Simulation summary

crystal, symmetry, case, theory, remark, result, observed
orthorhombic CdZn₃Te₃Se, #25, -, PBEsol, -, heat of formation -0.4 eV/atom, -
tetragonal TiTaV₂Ge₂, #99, -, HSE06, -, computed bandgap 0.0 eV, -
L21 HfCo₂Ga, -, -, HSE12, doubtful; without LO-TO splitting, top zone-centre optical mode 213 cm-1, -
orthorhombic Ta₄CN₃, #35, -, HSE06, -, electronic density of states near the Fermi level (within about 0.2 eV) 0.367 states/eV per atom, -
trigonal RbCdSbBr₆, #149, -, r2SCAN, -, ε∞ (isotropic average) 3.428; zero-frequency electronic refractive index (directional average) 1.851; signed birefringence (nε − nω) -0.209, -
tetragonal YInO₂S, #99, -, LAK, -, heat of formation -2.6 eV/atom, -
antiperovskite Sr₃SnO, #221, uniaxially strained by +1.6% along [001], SCAN, -, volume per atom 27 Å3/atom, -
hexagonal TiPtAl, #194, uniaxially strained by -1.2% along [112̄0], r2SCAN, -, volume per atom 15 Å3/atom, -
Cs₂AgBiCl₆ double perovskite, #225, -, HSE06@PBE, -, computed bandgap 2.8 eV, band gap = 2.77 eV (double perovskite)
tetragonal KN₃, #123, -, PBEsol, -, CBM effective mass 0.69 m_e, -
Ag3NbSe2Te2, Cmm2, -, evGW0@r2SCAN, -, computed bandgap 2.2 eV, -
tetragonal AgAl₇, #123, -, LDA, doubtful, electronic density of states near the Fermi level (within about 0.2 eV) 0.373 states/eV per atom, -
ScInW2O8, P-3m1, at 4 GPa, CAM-B3LYP, -, computed minimum vertical band gap 6.756 eV, -
tetragonal Mg₃BN₃, #123, under biaxial strain of +2% in the (001) plane, PBEsol, -, elastic strain energy 6.847 meV per atom; average in-plane stress (tensile positive) 4.968 GPa, -
rhombohedral Sb₃Se₂, #166, in the unit cell of Sb₃Te₂, PBEsol, "doubtful: a control may not isolate what it is meant to, or may not be quite as described; without LO-TO splitting", top zone-centre optical mode 167 cm-1, -
Tm2In, P63/mmc, at 3 GPa, HISS, "doubtful: the cells may be in different spin or electronic states, so their differences needn't come from the stated change", total magnetic moment per atom 0.9 μ_B/atom, -